MACE-MPA-0 (machine-learned potential) run on Ag6Cu (space group R-3) finished: volume = 17.3 Å³ per atom
r²SCAN run on Ge₅Si₈C (space group R3m, rhombohedral), (0001)-plane biaxial strain: -3%, cell clamped out of plane finished: density of states within about 0.4 eV of the Fermi level = 0.076 states/eV per atom, energy relative to the unstrained cell = 27.20 meV/atom, mean in-plane stress, positive in tension = -7.781 GPa
LDA run on FePd2Au (space group P4/mmm), spins up-up-down finished: magnetic moment = 0.28 μB per atom
r2SCAN+D3(BJ) run on C8H8BrNSe2 (space group P21) finished: volume = 12.7 Å³ per atom